First-principles data

1. AgMg(110)/MgSiN2(100) (β-NaFeO2 structure) interface: r2SCAN+rVV10 (remark: this method failed its lab check) work of separation W_sep 1.79 J/m^2, metal–substrate work of adhesion W_a (not exceeding 2σ_metal) 1.79 J/m^2, wetting angle θ 50 deg
2. TiP on H-terminated diamond(111): r2SCAN interfacial energy σ 1.36 J/m^2
3. Tl(0001)/YTaO4(−111) (M′-fergusonite structure) interface: r2SCAN+rVV10 equilibrium interface separation d_eq 2.51 Å
4. bilayer with Mo0.75W0.25Te2 on top of GaS: r2SCAN+rVV10 with HSE06 band edges (remark: this method failed a lab check: barrier for holes) valence-band edge of GaS above that of Mo0.75W0.25Te2 -1.845 eV
5. CsCuO(110)/AgAlTe2(101) heterostructure: r2SCAN+rVV10 with HSE06 band edges valence-band edge of CsCuO above that of AgAlTe2 1.32 eV, conduction-band edge of CsCuO above that of AgAlTe2 1.55 eV
6. InP/In0.8125Ga0.1875As0.8125P0.1875 on InP(001): HSE06 with spin–orbit coupling conduction-band edge of In0.8125Ga0.1875As0.8125P0.1875 above that of InP -0.343 eV, valence-band edge of InP above that of In0.8125Ga0.1875As0.8125P0.1875 -0.430 eV, calculated band gap E_g of InP 1.384 eV, calculated band gap E_g of In0.8125Ga0.1875As0.8125P0.1875 0.612 eV
7. ZrO2 covered by crystalline Mo3AlC4, interfacial oxygen 7 nm⁻²: r2SCAN (remark: a learned potential made the glass; this method failed its lab check) effective work function (EWF) 4.148 eV
8. β-Al0.25In0.5Ga1.25O3/β-In0.25Ga1.75O3 on β-Al0.25In0.5Ga1.25O3(−201): a dielectric-dependent hybrid with spin–orbit coupling conduction-band edge of β-In0.25Ga1.75O3 above that of β-Al0.25In0.5Ga1.25O3 -0.136 eV, calculated band gap E_g of β-Al0.25In0.5Ga1.25O3 4.548 eV, calculated band gap E_g of β-In0.25Ga1.75O3 4.600 eV